DFT results

Formula, Symmetry, System, Method, Remark, "d_min(Si–O), q = -2 [angstrom]", Displacement of Si from the lattice site in charge state -2 [angstrom]
HfZrO4, Cmmm, Si-for-Hf substitution, HSE06, this charge state isn't settled, 1.83, 0.43